Computed values

La4Ni3Sn in Pmm2 was studied in DFT (r2SCAN), where its NN Ni–Ni separation equals 2.43 Å, its shortest Ni–Sn bond length equals 2.63 Å and its shortest La–Ni bond length equals 2.64 Å.
Within r²SCAN+rVV10, C19H17ClO in P21 is found to have a cell volume per atom of 10 Å3/atom.